First-principles data

Neutral antisite Co on the vanadium sublattice in Ta2V3Co (space group R-3m) (24-atom simulation cell, with respect to the elemental phases) was studied in rev-vdW-DF2 (remark: doubtful: it includes the strain energy of another functional's geometry), where its ΔEf equals -0.3 eV.

Within r²SCAN+D3(BJ), a neutral native As interstitial in As10Te3 (space group R-3m) (supercell size: 52 atoms, chemical potential limit: As-rich) is found to have a ΔEf of 2.4 eV.

Neutral antisite Cu on the Sc sublattice (next to 3 Cu, 4 Ni and 1 Pd) in Sc4PdNi2Cu (space group R-3m) (32-atom simulation cell, with respect to the elemental phases) was studied in HSE06 (remark: doubtful: it includes the strain energy of another functional's geometry), where its ΔEf equals 1.2 eV.

Neutral H in an interstitial position in La6Ir2PtNi (space group R3) (30-atom simulation cell, with respect to the elemental phases) was studied in r²SCAN+rVV10, where its ΔEf equals -0.8 eV.

The neutral Tl vacancy in KTlCl2 (space group P4/mmm) (32-atom simulation cell, with respect to the elemental phases) was studied in SCAN+rVV10 (remark: doubtful: it includes the strain energy of another functional's geometry), where its ΔEf equals 2.4 eV.

Neutral antisite Mo on the Se sublattice (site 8 of 8) in TaWMo2Se8 (space group Cm) (24-atom simulation cell, with respect to the elemental phases) was studied in rVV10, where its ΔEf equals 3.6 eV.

Within AM05, a neutral Li interstitial in TlNiGaF6 (space group P312) (27-atom cell, from the pure elements) (remark: doubtful: it includes the strain energy of another functional's geometry) is found to have a ΔEf of -1.9 eV.

The neutral Al vacancy (site 3 of 3) in Ba2MgGa3Al4 (space group P-4m2) (30-atom simulation cell, with respect to the elemental phases) was studied in PBEsol, where its ΔEf equals 0.5 eV.

Within PBEsol, a neutral native Se interstitial in SrCuMnSe3 (space group Cmcm) (36-atom simulation cell, with respect to the elemental phases) is found to have a ΔEf of 1.3 eV.

The neutral Sn vacancy (site 1 of 3) in Ba2Pd3AuSn4 (space group P-4m2) (30-atom simulation cell, with respect to the elemental phases) was studied in HSE06 (remark: doubtful: it includes the strain energy of another functional's geometry), where its ΔEf equals 1.8 eV.

The neutral Pb vacancy (site 2 of 2) in Pb4Cd2Se5Te (space group P-3m1) (36-atom simulation cell, with respect to the elemental phases) was studied in vdW-DF3-opt2 (remark: doubtful: it includes the strain energy of another functional's geometry), where its ΔEf equals 2.1 eV.

Within PBEsol, the neutral Pd vacancy in YbPd (space group Pm-3m) (supercell size: 32 atoms, chemical potential limit: Pd-rich) is found to have a ΔEf of 1.5 eV.

A neutral native Mn interstitial in MnI4 (space group P-1) (supercell size: 30 atoms, chemical potential limit: Mn-rich) was studied in optB88-vdW (remark: doubtful: it includes the strain energy of another functional's geometry), where its ΔEf equals -1.4 eV.

Neutral antisite Zn on the Sr sublattice in SrZn2InGa (space group I4mm) (25-atom simulation cell, with respect to the elemental phases) was studied in HSE06 (remark: doubtful: it includes the strain energy of another functional's geometry), where its ΔEf equals 2.8 eV.

Within PBEsol, neutral antisite Hf on the vanadium sublattice in Hf5VC2N4 (space group P3m1) (48-atom simulation cell, with respect to the elemental phases) (remark: doubtful: the cells may differ in a second way, such as a distortion that only some of them made, so their differences needn't come from the stated change) is found to have a ΔEf of -1.4 eV.

Neutral antisite Se on the S sublattice (next to 2 Mo and 1 W) in WMo3S2Se6 (space group Pm) (24-atom simulation cell, with respect to the elemental phases) was studied in rVV10, where its ΔEf equals 0.6 eV.

Within PBEsol+D3, the neutral Ga vacancy (site 4 of 5) in ordered In0.375Ga0.625N (space group Pm) (32-atom simulation cell, with respect to the elemental phases) (remark: doubtful: it includes the strain energy of another functional's geometry) is found to have a ΔEf of 7.6 eV.

Within r2SCAN, a neutral native Cs interstitial in CsTiO6I (space group P312) (27-atom simulation cell, with respect to the elemental phases) is found to have a ΔEf of -1.3 eV.

The neutral N vacancy (next to 1 Mo, 4 Ti and 1 Zr) in Zr2Ti4MoN7 (space group P-1) (42-atom simulation cell, with respect to the elemental phases) was studied in PET-MAD-S 1.6 (machine-learned potential), where its ΔEf equals 2.0 eV.

Within PET-OMAD-S (machine-learned potential), a neutral Sn-on-Se antisite (site 1 of 8) in Sn2Pt3S2Se8 (space group P3m1) (45-atom cell, from the pure elements) (remark: doubtful: it includes the strain energy of another functional's geometry) is found to have a ΔEf of 0.9 eV.

The neutral Pd vacancy (site 2 of 5) in ScPd14Au (space group P4/mmm) (32-atom simulation cell, with respect to the elemental phases) was studied in AM05 (remark: doubtful: it includes the strain energy of another functional's geometry), where its ΔEf equals 1.4 eV.

Neutral antisite Ga on the N sublattice (next to 1 Ga) in Ca2InGaN2 (space group P4mm) (24-atom simulation cell, with respect to the elemental phases) was studied in LDA (remark: doubtful: it includes the strain energy of another functional's geometry), where its ΔEf equals 3.9 eV.

A neutral native O interstitial in YAuO2 (space group P63/mmc) (32-atom simulation cell, with respect to the elemental phases) was studied in r2SCAN, where its ΔEf equals 0.1 eV.

Neutral antisite C on the N sublattice in Hf4TiCN4 (space group I4/m) (30-atom simulation cell, with respect to the elemental phases) was studied in SevenNet-0 (machine-learned potential), where its ΔEf equals 1.5 eV.

Within r2SCAN, neutral antisite Al on the As sublattice in Al4PAs2Sb (space group Amm2) (32-atom simulation cell, with respect to the elemental phases) is found to have a ΔEf of 3.5 eV.

Within OFR2, a neutral Rh-on-Si antisite in Ti2Rh5Si (space group Pbam) (32-atom cell, from the pure elements) (remark: doubtful: it includes the strain energy of another functional's geometry) is found to have a ΔEf of 2.8 eV.

Within r2SCAN, neutral antisite Al on the Rh sublattice in TiRh4Zn2Al (space group P4/mmm) (32-atom simulation cell, with respect to the elemental phases) is found to have a ΔEf of 1.6 eV.

A neutral Y vacancy in YGaGe (space group P3m1) (24-atom cell, from the pure elements) was studied in LAK (remark: doubtful: it includes the strain energy of another functional's geometry), where its ΔEf equals 2.5 eV.

Neutral antisite In on the Al sublattice in InGaAl2P4 (space group Pmm2) (64-atom simulation cell, with respect to the elemental phases) was studied in r²SCAN+D3(BJ)-ATM, where its ΔEf equals 0.8 eV.

A neutral Zn vacancy (6-fold site) in Zn2TiO4 (space group Imma) (28-atom cell, from the pure elements) was studied in r2SCAN, where its ΔEf equals 5.3 eV.

Neutral antisite Al on the Y sublattice in YCu3Al2 (space group Cmcm) (24-atom simulation cell, with respect to the elemental phases) was studied in HSE06 (remark: doubtful: it includes the strain energy of another functional's geometry), where its ΔEf equals 1.9 eV.

The neutral Pd vacancy (site 2 of 5) in HfMnPd14 (space group P4/mmm) (32-atom simulation cell, with respect to the elemental phases) was studied in r2SCAN (remark: doubtful: it includes the strain energy of another functional's geometry), where its ΔEf equals 1.0 eV.